Task: estimate the DD-RSH-CAM result for a Pb self-interstitial in rock-salt PbTe [Fm-3m] (remark: further charges may be stable).
Answer: (+2/0) CTL above the VBM 0.85 eV and (+2/0) CTL below the CBM 0.08 eV

Task: estimate the r2SCAN+rVV10 result for γ-LiAlO2-structured LiAlO2(100) with a Co(0001) overlayer (remark: this method failed a lab check: a work of adhesion's change between two substrates).
Answer: interfacial work of separation 0.91 J m⁻² and work of adhesion (lesser of the work of separation and twice the metal surface energy) 0.91 J m⁻²